cubic spinel germanium nitride (under uniaxial strain of +3% in the [111] direction, other dimensions fixed) was studied in r2SCAN, where its total (electronic + ionic) dielectric constant equals 16. When Ge3N4 (amorphous) is measured, the static permittivity is 8 (film, vapor deposited, average over growth temperatures).

Within r2SCAN, ilmenite-type magnesium metagermanate (+1.5% (101̄0) biaxial strain) is found to have a lowest optical-branch frequency at the BZ center (negative for an imaginary mode) of 197.2 1/cm.